Computed values

When an As dopant on a S site in ordered MgS0.25Te0.75 (space group Pmn21) (on 1 of 4 sublattice sites) is calculated with MS1 (remark: doubtful: it includes the strain energy of another functional's geometry), the substitution energy is 3.22 eV.